{"formula": "fluorinated (1̄11) facet of m-HfO₂ (θ_F = 18.3 nm⁻²)", "case": "F atom (bonded to H, and to Hf of the surface; donating an H bond to F) of intact adsorbed HF, adsorbed at a surface density of 0.76 × 10¹⁴ per cm²", "xc": "r²SCAN+rVV10", "remark": "the surface is metastable, as it has a lower form; a bond of the surface opens", "fluorine–hydrogen bond length [Å]": 1.01, "bond length between adsorbate F and surface Hf [Å]": 2.25, "H···F distance of the donated hydrogen bond [Å]": 1.34, "z − z(top heavy atom of the adsorbate-free surface) [Å]": 0.0}